First-principles data

* BaMnRuP2 (P4/nmm): r²SCAN density 5.73 g/cm³, energy above competing phases 4 meV/atom, cohesive energy 4.73 eV/atom, states at Fermi level 0.26 per eV per atom
* MnAs2O4 (P42/mbc): r2SCAN+U volume 15.2 Å³ per atom
* CeTcB2 (Pnma): r²SCAN net moment 0.00 μB per atom
* BaSe3 (P-421m): GGA-PBE net moment 0.00 μB per atom
* YInSnCl6 (Pna21): r²SCAN calculated band gap 3.67 eV
* RbHgCl3 (P4/mmm): DD-r2SCANH with spin-orbit coupling calculated band gap 3.87 eV
* RbFeIBr2 (Cm): r²SCAN energy of formation -1.07 eV per atom
* NiTiN2 (I41/amd): r2SCAN linear response Curie-Weiss temperature by linear response -639 K